half-Heusler LiMgN, (110) facet, 3.5-Å-thick slab by MACE-MPA-0 (machine-learned potential) -> surface energy 1.10 J/m2
Ag2Al (P4/nmm), (100) surface, 7.1 Å film by r2SCAN+SOC -> surface energy 1.05 J/m2
Ti₂PtNiAl₂ (P6̄m2), (112̄0) facet, 6.5-Å-thick slab by DFT (PBEsol) -> surface energy 2.09 J/m2
WIr2Al8 (Immm), (001) surface, 16.5 Å film by DFT (r2SCAN) -> surface energy 1.96 J/m2
Mg4ZnSe5 (I-4m2), (100) surface, 4.1 Å film by DFT (r2SCAN) -> surface energy 0.43 J/m2
Zr₃Ti₂TaN₆ (C2/m), (010) facet, 4.7-Å-thick slab by DFT (PBEsol) -> surface energy 2.76 J/m2
Pt₃B₂ (R3̄c), (101̄0) facet, 5.1-Å-thick slab by DFT (PBEsol) -> surface energy 1.59 J/m2
Sr₂Ag₂Ge (C2/c), (010) facet, 8.9-Å-thick slab by SOGGA (remark: doubtful: it includes the strain energy of another functional's geometry) -> surface energy 0.76 J/m2
MgPd2Cu (Fm-3m), (110) surface, 8.6 Å film by DFT (r2SCAN) -> surface energy 1.40 J/m2
Ni2Si (P4/nmm), (100) surface, 5.1 Å film by hybrid DFT (HSE06) (remark: doubtful: it includes the strain energy of another functional's geometry) -> surface energy 2.00 J/m2
Ni4CuSn (C2/m), (100) surface, 11.5 Å film by BEEF-vdW (remark: doubtful: it includes the strain energy of another functional's geometry) -> surface energy 2.02 J/m2
LaAu₂Zn₂ (I4/mmm), (100) facet, 6.1-Å-thick slab by hybrid DFT (HSE06) (remark: doubtful: it includes the strain energy of another functional's geometry) -> surface energy 1.05 J/m2